DFT results

tetragonal Ni2CoFe (P4/mmm), neutral iron on the cobalt site (FeCo), 32-atom supercell, referenced to the pure elements by DFT-r2SCAN (remark: doubtful: it includes the strain energy of another functional's geometry) => E_form 0.08 eV